{"formula": "Na3Au2", "sg": "P42/mnm", "xc": "DFT-r2SCAN", "plasma energy in r2SCAN [eV]": 3.87, "phonon-limited resistivity at 77 K by Ziman's formula in r2SCAN [μΩ cm]": 4.05, "Drude lifetime of the electrons at 300 K in r2SCAN [fs]": 17.7, "rise of the phonon-limited resistivity with temperature at 300 K in r2SCAN [% per K]": 0.342, "ratio of the highest to the lowest resistivity by direction in r2SCAN": 2.47, "phonon-limited resistivity at 300 K along the best direction in r2SCAN [μΩ cm]": 11.11}